InAlO3 (space group Pnma)
functional: r2SCAN
gap slope with pressure: 36.1 meV/GPa
calculated gap slope with log volume: -7.87 eV
calculated least direct gap slope with log volume: -7.90 eV
hydrostatic bulk modulus: 218 GPa

Tl3IBr2 (space group Immm, no. 71)
functional: r2SCAN+rVV10
distance to the next valence band: 0.59 eV

Sc3AsTe (space group P21/m, no. 11)
functional: r2SCAN
elastic constant (C44): 49.5 GPa
elastic constant (C55): 39.4 GPa
elastic constant (C66): 56.5 GPa
elastic constant (C15): 4.2 GPa
elastic constant (C25): -0.3 GPa
elastic constant (C35): -5.6 GPa

AlCuAu2 (space group Cm, no. 8)
functional: r2SCAN
formation energy: -0.24 eV/atom

AlMg2Ca (space group Cmcm, no. 63)
functional: r2SCAN
interband ε2 (0.5 eV): 25
interband ε2 (0.75 eV): 20
interband ε2 (1 eV): 27
interband ε2 (1.25 eV): 48
interband ε2 (1.5 eV): 46
interband ε2 (2 eV): 24

KTlHfTe3 (space group P21/m)
functional: r2SCAN+rVV10
mean Bader basin volume (K): 22.5 Å³
mean Bader basin volume (Tl): 31.1 Å³
mean Bader basin volume (Hf): 15.5 Å³
mean Bader basin volume (Te): 44.1 Å³

Au3Ge (space group I4/mmm)
functional: r2SCAN
remark: metallic, and in good metals electrons carry most of the heat
bulk over shear modulus: 12.5
longitudinal sound speed: 3.00 km/s
transverse sound speed: 0.81 km/s
mean sound speed: 0.92 km/s
Debye temperature: 105 K
minimum lattice thermal conductivity: 0.38 W/(m K)

AuAgBa4O (space group Cmcm, no. 63)
functional: r2SCAN
volume: 35.0 Å³/atom

ZnPtRuTi (space group F-43m, no. 216)
functional: r2SCAN
colour CIELAB (L*): 76
colour CIELAB (a*): 4
colour CIELAB (b*): -6
colour CIELAB (C*): 7

Al3Au2Sc3 (space group P-62m, no. 189)
functional: r2SCAN
mean Bader basin volume (Sc): 11.3 Å³
mean Bader basin volume (Au): 28.8 Å³
mean Bader basin volume (Al): 20.9 Å³

C27H33N3O5 (space group P1, no. 1)
functional: r2SCAN+rVV10
distance to the next valence band: 1.02 eV

Sr2LaY (space group P4mm)
functional: r2SCAN
log moment slope with log volume: 0.01
hydrostatic bulk modulus: 18.9 GPa